Simulation summary

MGGAC run on PuRu (Pm-3m) (remark: doubtful) finished: electronic density of states near the Fermi level (within about 0.2 eV) = 0.648 states/eV per atom, mean Fermi velocity ⟨v_F⟩ = 2.849 10⁵ m/s, spin polarization near the Fermi level = 27.67 %, largest atomic spin magnetic moment = 4.539 μ_B
HISS run on RhCo3Pt, (11-20) film, about 8 Å thick, with Ni for the outermost Rh finished: electronic density of states near the Fermi level (within about 0.2 eV) = 0.216 states/eV per atom, spin polarization near the Fermi level = 13.94 %, largest atomic spin magnetic moment = 2.352 μ_B
N12 run on Ir₅Pt (P4/mmm) finished: electronic density of states near the Fermi level (within about 0.2 eV) = 1.089 states/eV per atom
PBEsol run on Ag₄AlCu₃(112̄0) surface (R3m), film 7.0 angstroms in thickness finished: electronic density of states near the Fermi level (within about 0.2 eV) = 0.274 states/eV per atom